## FePt3O8 (space group P63mc)
r2SCAN meta-GGA results
root-mean-square displacement of Fe along one axis at 298 K: 0.071 Å
root-mean-square displacement of Pt along one axis at 298 K: 0.057 Å
root-mean-square displacement of O along one axis at 298 K: 0.075 Å

## CoPt2O6 (space group P-31m)
r²SCAN+U results
root-mean-square displacement of Co along one axis at 298 K: 0.068 Å
root-mean-square displacement of Pt along one axis at 298 K: 0.053 Å
root-mean-square displacement of O along one axis at 298 K: 0.073 Å

## NaHoSe2 (space group R-3m)
r²SCAN+rVV10 results
root-mean-square displacement of Na along one axis at 298 K: 0.133 Å
root-mean-square displacement of Ho along one axis at 298 K: 0.090 Å
root-mean-square displacement of Se along one axis at 298 K: 0.091 Å

## HfSnO4 (space group I41md)
r2SCAN meta-GGA results
root-mean-square displacement of Hf along one axis at 298 K: 0.060 Å
root-mean-square displacement of Sn along one axis at 298 K: 0.055 Å
root-mean-square displacement of O along one axis at 298 K: 0.074 Å

## Ca6Bi2AsP (space group P21/c)
r²SCAN+rVV10 results
root-mean-square displacement of Ca along one axis at 298 K: 0.135 Å
root-mean-square displacement of Bi along one axis at 298 K: 0.128 Å
root-mean-square displacement of As along one axis at 298 K: 0.101 Å
root-mean-square displacement of P along one axis at 298 K: 0.100 Å

## Ca4SbNTe (space group Cmcm)
r²SCAN+rVV10 results
root-mean-square displacement of Ca along one axis at 298 K: 0.099 Å
root-mean-square displacement of Sb along one axis at 298 K: 0.090 Å
root-mean-square displacement of N along one axis at 298 K: 0.086 Å
root-mean-square displacement of Te along one axis at 298 K: 0.095 Å

## CsCoCl3·2H2O (space group Pcca)
r²SCAN+U results
root-mean-square displacement of Cs along one axis at 298 K: 0.180 Å
root-mean-square displacement of Co along one axis at 298 K: 0.129 Å
root-mean-square displacement of O along one axis at 298 K: 0.156 Å
root-mean-square displacement of H along one axis at 298 K: 0.203 Å
root-mean-square displacement of Cl along one axis at 298 K: 0.145 Å

## Zn3FeCr8S16 (space group R3m)
r2SCAN meta-GGA results
root-mean-square displacement of Zn along one axis at 298 K: 0.088 Å
root-mean-square displacement of Fe along one axis at 298 K: 0.084 Å
root-mean-square displacement of Cr along one axis at 298 K: 0.074 Å
root-mean-square displacement of S along one axis at 298 K: 0.078 Å